{"formula": "tetragonal Sr2As", "sg": "I4/mmm", "xc": "r²SCAN+rVV10", "bulk modulus [GPa]": 35}
{"formula": "orthorhombic DyNiSn4", "sg": "Cmmm", "xc": "r²SCAN", "bulk modulus [GPa]": 73}
{"formula": "orthorhombic Al4As2O9", "sg": "Pbam", "xc": "r²SCAN", "bulk modulus [GPa]": 123}
{"formula": "monoclinic ordered TiGe0.75Si0.25", "sg": "P2_1/m", "xc": "PBEsol", "bulk modulus [GPa]": 143}
{"formula": "YMn2B6", "sg": "Immm", "xc": "r²SCAN", "bulk modulus [GPa]": 207}
{"formula": "orthorhombic Bi2GeO5", "sg": "Cmc2_1", "xc": "r²SCAN+D4", "bulk modulus [GPa]": 74}
{"formula": "orthorhombic Pt3Cu3Al2", "sg": "Pmmm", "xc": "r²SCAN", "bulk modulus [GPa]": 199}
{"formula": "rhombohedral LaFe(BO3)2", "sg": "R-3", "xc": "r²SCAN+U", "bulk modulus [GPa]": 152}
{"formula": "monoclinic TiNb5C6", "sg": "C2/m", "xc": "LDA", "bulk modulus [GPa]": 326}
{"formula": "Cs2HgTe", "sg": "Fm-3m", "xc": "r²SCAN+rVV10", "bulk modulus [GPa]": 15}
{"formula": "triclinic Lu8Y7TiO18(O2)7", "sg": "P1", "xc": "r²SCAN", "bulk modulus [GPa]": 166}
{"formula": "monoclinic BaCu3Si2", "sg": "C2/m", "xc": "r²SCAN", "bulk modulus [GPa]": 67}
{"formula": "Mg2Al2Se5", "sg": "P-3m1", "xc": "r²SCAN+rVV10", "bulk modulus [GPa]": 40}
{"formula": "monoclinic SbS", "sg": "P2_1/c", "xc": "r²SCAN+rVV10", "bulk modulus [GPa]": 13}
{"formula": "orthorhombic Zr3PtC", "sg": "Pnma", "xc": "r²SCAN+rVV10", "bulk modulus [GPa]": 169}
{"formula": "TaGa3", "sg": "I4/mmm", "xc": "r²SCAN", "bulk modulus [GPa]": 143}
{"formula": "triclinic K2Y2B2P4O16(OH)2", "sg": "P-1", "xc": "r²SCAN", "bulk modulus [GPa]": 45}
{"formula": "RbLiSe", "sg": "P4/nmm", "xc": "r²SCAN+rVV10", "bulk modulus [GPa]": 26}
{"formula": "tetragonal TiNb7", "sg": "I4/mmm", "xc": "PBEsol", "bulk modulus [GPa]": 172}
{"formula": "monoclinic Pd7TlGe2", "sg": "C2/m", "xc": "r²SCAN", "bulk modulus [GPa]": 143}
{"formula": "Zr6ZnIn5", "sg": "Cmmm", "xc": "r²SCAN", "bulk modulus [GPa]": 101}
{"formula": "Ag2ZnSnS4", "sg": "I-4", "xc": "r²SCAN+rVV10", "bulk modulus [GPa]": 65}
{"formula": "sphalerite-type CdSe", "expt.": "CdSe (P63mc): bulk modulus 53 GPa", "xc": "PBEsol", "bulk modulus [GPa]": 52}
{"formula": "tetragonal ScSi2", "sg": "I4_1/amd", "xc": "r²SCAN", "bulk modulus [GPa]": 100}